Calculated properties

Ga6AsSb5 [Cm, monoclinic] by DFT-PBEsol -> heat of formation -0.14 eV per atom
Fe3CoMn3 intermetallic [Cm, monoclinic] by DFT-PBEsol (remark: doubtful) -> atomic volume 10.0 Å3/atom
WHfS3Se, sheet by hybrid DFT (HSE06) (remark: doubtful: this k-mesh is coarse for a metal) -> E_vac − EF 6.27 eV
Ni3Pd intermetallic [Cmmm, orthorhombic] by DFT-PBE (remark: doubtful: the average over energy may be far from the value at the Fermi level itself, and can even change the other way) -> DOS near EF (about ±0.2 eV) 1.438 states/eV per atom
Li4AgCl5 [R-3m], +1% uniaxial strain along [11-20] by DFT-PBE (remark: doubtful) -> hole effective mass (harmonic mean over directions) 2.834 m_e
Ti2N2O [Cmc2_1, orthorhombic], +0.75% isotropic strain within the (010) plane by DFT-PBEsol -> first-shell O bond distance (max.) 1.816 Å, lattice strain perpendicular to the (010) planes -1.151 %
Cd8SSeTe6 [Pmm2, orthorhombic], -1% isotropic strain within the (100) plane by PET-OMAD-S (machine-learned potential) -> atomic volume 31.8 Å3/atom
IrPdGe (iridium palladium germanide) [P-62m, hexagonal] by SevenNet-l3i5 (machine-learned potential) (remark: without LO-TO splitting) -> highest phonon wavenumber at q = 0 (without LO–TO splitting) 268 1/cm
Na2PtO2 [Immm] by HSE06@PBE -> calculated minimum direct band gap 3.344 eV
Al4TeSeS2 [P3m1, trigonal], pressurized to 1.5 GPa by GW (G0W0@PBE) -> calculated minimum direct band gap 2.250 eV
Zn2Cd2S3Se [R3m, rhombohedral], [0001] axis strained uniaxially by -1.5% by DFT (r2SCAN) -> average Poisson strain 0.471 %
InGaAl2Sb4 [Pmm2], at 4 GPa by DFT-PBEsol -> lowest optical-branch frequency at the BZ center (negative for an imaginary mode) 31.25 1/cm
IrRh2Al intermetallic [P4/mmm, tetragonal] by DFT-PBEsol -> in-plane ρ0 × λ (⊥ c) 6.305 10⁻¹⁶ Ω m², bulk resistivity × MFP, c direction 8.597 10⁻¹⁶ Ω m², Poisson's ratio (Hill) 0.285, polycrystalline longitudinal elastic wave velocity vl 5.807 km s⁻¹, shear sound speed (polycrystalline) 3.182 km s⁻¹, Debye characteristic temperature from elastic data 442.7 K
TiBaTe2H2 [Pmm2, orthorhombic] by DFT-PBE -> lattice parameter a 3.845 Å, b-axis length 4.200 Å, lattice constant c 7.586 Å, density ρ 5.996 g/cm3, mean nearest-neighbor separation 2.355 Å, shortest bond length from H to its first coordination sphere 1.808 Å
ZnZrO3 [R3c] by SevenNet-0 (machine-learned potential) -> lowest optical-branch frequency at the BZ center (negative for an imaginary mode) 80.18 1/cm
Hf3ZrO8 (hafnium zirconium oxide) [P-42m, tetragonal], [001] axis strained uniaxially by -1% by DFT-PBEsol -> static dielectric constant 61.9